Computed values

With VASP (PBEsol), we obtain for Zn-doped CuInSe2 (10^20.3 cm⁻³) grown at 950 °C with an anion share of 0.8 and a Cu share of 0.8 (remark: a lower limit) a log₁₀(solubility/cm⁻³) of 21.50.